substrate-free HfO2 film with a thickness of 6 cation layers, cut parallel to the (001) plane of the polar Pca21 crystal, polar axis c, 1×2 cell, with 2 × (OH⁻ added on the positive face and H⁺ added on the negative face), doped with 1 Ta for Hf and 1 N for O per 52 Å² cell, dopants in the outermost cation layer at the polarization's positive face by PBEsol on r²SCAN+rVV10 geometries (remark: the same calculation in r2SCAN+rVV10 missed its lab check; includes a lasting rearrangement of the host) → segregation energy from the film's middle (negative if favorable) -1.109 eV per Ta